Crystal & Functional & Sn-H distance (new bond, first product) [Å] & Mayer bond order of the new Sn-H bond in the first product & Hirshfeld charge q(Sn) in the first product [e] & Length of the newly formed Si–Cl bond in the second product [Å] & Second-product Mayer bond order for the newly created Si–Cl bond & Hirshfeld charge of the silicon atom in the second product [e] \\
\hline
ligand-exchange pathway from SnCl$_4$ + SiH(CH$_3$)$_3$ to SnHCl$_3$ + SiCl(CH$_3$)$_3$ in the gas phase & ωB97X-D3(BJ) & 1.69 & 0.91 & 0.55 & 2.08 & 1.09 & 0.39 \\